r²SCAN+rVV10 predicts that TiLa3Sb5 (space group P6_3/mcm) has a principal component of the electric field gradient at the lanthanum site of -2.76 ×10²¹ V/m², a lanthanum electric field gradient (EFG) asymmetry parameter of 0.75, a La NQCC (absolute value) of 13.7 MHz, a highest nuclear quadrupole resonance frequency of lanthanum of 2.77 MHz, a principal component of the electric field gradient at the titanium site of -3.65 ×10²¹ V/m² and a titanium electric field gradient (EFG) asymmetry parameter of 0.00.
r2SCAN predicts that Ga8Rh3Sc3 (space group Immm) has a ρλ figure of merit along the worst transport axis of 25.9 ×10⁻¹⁶ Ω m².
r2SCAN predicts that CaYMg2Au4 (space group P4/mmm) has a bulk modulus of 76 GPa.
r²SCAN+U predicts that MoV2CrO6 (space group R3) has an elastic stiffness constant C11 of 327 GPa, an elastic stiffness constant C12 of 152 GPa, an elastic stiffness constant C13 of 171 GPa, an elastic stiffness constant C33 of 325 GPa, an elastic stiffness constant C44 of 97.5 GPa and an elastic stiffness constant C14 of -16.3 GPa.